{"formula": "SnPb3Ge4Si4", "sg": "Cm", "xc": "r2SCAN meta-GGA", "D_calc [g/cm^3]": 5.927, "mean nearest-neighbour distance [angstrom]": 2.487, "a-axis lattice constant [angstrom]": 13.97, "lattice constant b [angstrom]": 4.215, "length of lattice vector c [angstrom]": 12.05, "conventional-cell β [°]": 115.5}